Simulation summary

a-InGaZnO4 functionalized with OH at 6.9 groups/nm², surface Ga atom (bonded to 3 O, and to C of the adsorbate; 1.1 Å below the adsorbate-free surface's top heavy atom) beside intact adsorbed CF2, surface concentration Γ = 0.86 nm⁻²; r2SCAN ΔSCF on r2SCAN+rVV10 geometries (remark: its lab check passed, but had no case like this; one small patch, and a learned potential made the glass; the surface is metastable, as it has a lower form; its calibration, in a metal, may not carry over; a bond of the surface opens); Ga 2p3/2 core-electron binding energy (CEBE) from the adsorbate-free substrate's vacuum level on a scale anchored to one measured line 1122.12 eV
hydroxylated α-quartz SiO2(0001) with 9.7 geminal silanols per nm², etch step (*O)2Si(OH)2 + HF(g) + HF(g) → (*O)2SiF(OH) + HF(g) + H2O(g) (HF replacing OH, with a second HF as the proton's relay), surface area of 1.44 nm² per cell; ωB97M-V//r2SCAN+rVV10 (remark: not checked against measurements); joint adsorption energy of both molecules prior to reaction, with negative values for bound states -0.83 eV; reaction energy ΔE = E(separated products) − E(separated reactants) -0.09 eV; energy of the adsorbed products relative to the separated reactants, before desorption -1.15 eV; total desorption energy of both gaseous products 1.06 eV
surface step CH2CHC(O)CHCHCCH* + O* → CHCHC(O)CHCHCCH* + OH* on the (110) face of molybdenum; rev-vdW-DF2 (remark: this method missed its lab check); barrier height from the separately adsorbed reactants 1.45 eV
gas-phase reaction PH3 + HF → PH2F + H2; r2SCAN-D4//PBE0-D3(BJ); 298 K reaction enthalpy 10.5 kJ mol⁻¹